Within harmonic transition-state theory on RPBE//rev-vdW-DF2, bond scission in AlH(CH3)2* to give AlH(CH3)* and CH3* on Al-terminated RuAl(100) with a pre-existing Cl adlayer of 5.6 atoms per nm² (in-plane cell area 1.07 nm²) (remark: the barrier may be too high, as the path starts above the reactants' lowest state; the search may have missed a lower arrangement of the layer; no saddle was found on the path) is found to have a log10 of the forward rate constant in s⁻¹ at 200 °C of 6.0, a log10 of the forward rate constant in s⁻¹ at 300 °C of 7.5, a log10 of the forward rate constant in s⁻¹ at 400 °C of 8.5, a log10 of the reverse rate constant in s⁻¹ at 300 °C, per site at unit coverages of 5.5 and a log10(sr) at 300 °C, with sr the reactive sticking coefficient without blocking by the layer of -4.4.
Within harmonic transition-state theory on RPBE//rev-vdW-DF2, bond cleavage in SiH3CH3* yielding CH3* and SiH3* on a hexagonal MoSi2(10-11) surface terminated by Si atoms (remark: the reactant is unbound in this method, so this means little) is found to have a log10 of the forward rate constant in s⁻¹ at 200 °C of -8.8, a log10 of the forward rate constant in s⁻¹ at 300 °C of -5.3 and a log10 of the forward rate constant in s⁻¹ at 400 °C of -2.9.
Within harmonic transition-state theory on optB88-vdW//rev-vdW-DF2, the reaction NiCp(NO)* + H* → Ni(NO)* + CpH* on Al-terminated Ni2Al3(10-11) (remark: the same calculation in rev-vdW-DF2 missed its lab check on barriers; probably too high; only an estimate, as no saddle converged) is found to have a log10(kf/s⁻¹) at 200 °C, per site at unit coverages of -8.7, a log10(kf/s⁻¹) at 300 °C, per site at unit coverages of -4.7 and a log10(kf/s⁻¹) at 400 °C, per site at unit coverages of -1.9.
the reaction Ta((CH3)3CN)(HN(CH3)2)(N(CH3)2)2N* → Ta((CH3)3CN)(N(CH3)2)2N* + HN(CH3)2* on N-terminated ε-TaN(10-11) was studied in harmonic transition-state theory on optB88-vdW//rev-vdW-DF2 (remark: the same calculation in rev-vdW-DF2 missed its lab check on barriers), where its log10 of the forward rate constant in s⁻¹ at 200 °C equals 9.6, its log10 of the forward rate constant in s⁻¹ at 300 °C equals 10.3, its log10 of the forward rate constant in s⁻¹ at 400 °C equals 10.8 and its log10 of the reverse rate constant in s⁻¹ at 300 °C, per site at unit coverages equals -5.5.
Within harmonic transition-state theory on r2SCAN+rVV10//rev-vdW-DF2, the reaction WF6* + AlH2* → WF5* + AlH2F* on W(110) (remark: the same calculation in rev-vdW-DF2 missed its lab check on barriers; an adsorbed state has a lower form, perhaps behind a barrier; the path may rise further; only an estimate, as no saddle converged) is found to have a log10(kf/s⁻¹) at 200 °C, per site at unit coverages of -2.6, a log10(kf/s⁻¹) at 300 °C, per site at unit coverages of 0.0 and a log10(kf/s⁻¹) at 400 °C, per site at unit coverages of 1.9.
Co(CH3CH(CH3)NC(CH2)NCH(CH3)CH3)* → Co* + CH3CH(CH3)NC(CH2)NCH(CH3)CH3* on Co/Si-terminated CoSi2(110) was studied in harmonic transition-state theory on optB88-vdW//rev-vdW-DF2 (remark: the same calculation in rev-vdW-DF2 missed its lab check on barriers; the saddle has no imaginary mode on a rigid slab; the barrier may be too low, as DFT didn't follow the whole path), where its log10 of the forward rate constant in s⁻¹ at 200 °C equals 5.7, its log10 of the forward rate constant in s⁻¹ at 300 °C equals 7.1, its log10 of the forward rate constant in s⁻¹ at 400 °C equals 8.0 and its log10 of the reverse rate constant in s⁻¹ at 300 °C, per site at unit coverages equals 2.8.
Within harmonic transition-state theory on optB88-vdW//rev-vdW-DF2, the surface reaction CH3OH_ads → CH3_ads + OH_ads on Rh(211) with a Cl precoverage of 5.6 × 10¹⁴ atoms/cm² (in-plane cell area 1.07 nm²) (remark: the same calculation in rev-vdW-DF2 missed its lab check on clean surfaces' barriers) is found to have a log10 of the forward rate constant in s⁻¹ at 200 °C of -7.5, a log10 of the forward rate constant in s⁻¹ at 300 °C of -4.0, a log10 of the forward rate constant in s⁻¹ at 400 °C of -1.6, a log10 of the reverse rate constant in s⁻¹ at 300 °C, per site at unit coverages of -2.4 and a log10(sr) at 300 °C, with sr the reactive sticking coefficient without blocking by the layer of -13.6.
Within harmonic transition-state theory on r2SCAN+rVV10//rev-vdW-DF2, the reaction Mo(CH2CHCH2)Cp(CO)2* → Mo(cyclo[CCHCHCHCH])(CH2CHCH2)(CO)2* + H* on Mo(321) precovered with 10.8 O per nm² (in-plane cell area 1.67 nm²) (remark: the same calculation in rev-vdW-DF2 missed its lab check on clean surfaces' barriers; an adsorbed state may be short-lived; it may split as it lands; the barrier may be far too high, as the path may not begin at the reactant's lowest pose; may be too fast, as any rise to the separated fragments isn't counted) is found to have a log10 of the forward rate constant in s⁻¹ at 200 °C of 3.5, a log10 of the forward rate constant in s⁻¹ at 300 °C of 4.6 and a log10 of the forward rate constant in s⁻¹ at 400 °C of 5.5.
the reaction Hf(HN(CH3)2)CpN* → HfCpN* + HN(CH3)2* on Hf/N-terminated HfN(100) was studied in harmonic transition-state theory on optB88-vdW//rev-vdW-DF2 (remark: the same calculation in rev-vdW-DF2 missed its lab check on barriers), where its log10 of the forward rate constant in s⁻¹ at 200 °C equals 8.7, its log10 of the forward rate constant in s⁻¹ at 300 °C equals 9.4, its log10 of the forward rate constant in s⁻¹ at 400 °C equals 9.9 and its log10 of the reverse rate constant in s⁻¹ at 300 °C, per site at unit coverages equals 5.8.
Within harmonic transition-state theory on rev-vdW-DF2, the reaction CH3C* + O* → CH2C* + OH* on the Ir(100) surface (remark: this method missed its lab check on barriers) is found to have a log10(kf/s⁻¹) at 200 °C, per site at unit coverages of 3.1, a log10(kf/s⁻¹) at 300 °C, per site at unit coverages of 4.6, a log10(kf/s⁻¹) at 400 °C, per site at unit coverages of 5.7 and a log10 of the reverse rate constant in s⁻¹ at 300 °C, per site at unit coverages of 6.1.
the reaction SiH3Cl* → SiH2Cl* + H* on Si-terminated Mo3Si(110) precovered with 17.7 F per nm² (1.35 nm² cell) was studied in harmonic transition-state theory on rev-vdW-DF2 (remark: this method missed its lab check on clean surfaces' barriers; the surface itself rearranges; the layer rearranges into a higher form than its reference, and a lower one may exist), where its log10 of the forward rate constant in s⁻¹ at 200 °C equals -21.3, its log10 of the forward rate constant in s⁻¹ at 300 °C equals -15.7, its log10 of the forward rate constant in s⁻¹ at 400 °C equals -11.7, its log10 of the reverse rate constant in s⁻¹ at 300 °C, per site at unit coverages equals 1.4 and its log10(sr) at 300 °C, with sr the reactive sticking coefficient without blocking by the layer equals -28.6.
SiH2I2* scission to SiHI2* + H* over Ni-terminated δ-phase Ni2Si (100) (lattice axes b < a < c) carrying 2.9 preadsorbed PF3 per nm² (in-plane cell area 1.05 nm²) was studied in harmonic transition-state theory on r2SCAN+rVV10//rev-vdW-DF2 (remark: the same calculation in rev-vdW-DF2 missed its lab check on clean surfaces' barriers; the layer rearranges into a higher form than its reference, and a lower one may exist; a pose with a barely broken bond is lower; an adsorbate has partly split; an adsorbed state may be short-lived; it may split as it lands), where its log10 of the forward rate constant in s⁻¹ at 200 °C equals 13.0, its log10 of the forward rate constant in s⁻¹ at 300 °C equals 13.1 and its log10 of the forward rate constant in s⁻¹ at 400 °C equals 13.1.